First-principles data

## Ga2InPdLa in #44, +4.5% biaxial strain in the (100) plane
DFT-PBEsol results
calculated band gap: 0.00 eV